crystal	space group	system	method	result
Zn4S3Se	R3m, rhombohedral	-	DFT (r2SCAN)	lattice constant a 3.860 Å; lattice constant c 37.83 Å
HoTl3(111) surface	Pm-3m, cubic	5.4 Å film	DFT (r2SCAN)	largest spin moment on one atom 3.382 μB